DFT results

Within r2SCAN meta-GGA, a pair of carbon and hydrogen interstitials in cubic RuAl (space group No. 221) (CsCl structure type, 108-site supercell model, r = 3.10 Å, 1 common host neighbor, C next to 2 Al and 4 Ru, H next to 2 Ru and 2 Al) (remark: not checked against measurements) is found to have a binding energy (positive for attraction) of -0.018 eV. Within r2SCAN+rVV10//rev-vdW-DF2, COOH* on CO-precovered Mo(110), 10.7 CO nm⁻² (slab area 1.12 × 10⁻¹⁴ cm² per cell) (remark: the same calculation in rev-vdW-DF2 missed its lab check on clean surfaces) is found to have a ΔEf (vs. H2O(g), CH4(g), H2(g)) of 1.32 eV and an adsorption energy penalty vs. the clean surface (positive = weaker binding) of 0.72 eV.